Within DFT (LDA), TiO2 in the anatase structure ((001) film strained 50% of the way to the lattice of SrVO3, space group I41/amd, the ideal anatase cell's axes a ≤ b) (remark: not checked against measurements) is found to have a lattice constant a of 3.759 Å, a cell parameter along the b axis of 3.759 Å, a unit-cell edge length c of 9.395 Å and a formula-unit volume of 33.19 Å3.
Within PBEsol on r2SCAN geometries, Sn on N's site at the I2 stacking fault on (0001) in GaN in P63mc (charge -1) (remark: not checked against measurements) is found to have a dopant segregation energy at the site closest to the fault plane, taken from the side of the polar fault with the lower dopant energy, negative values meaning segregation is favored of -0.025 eV.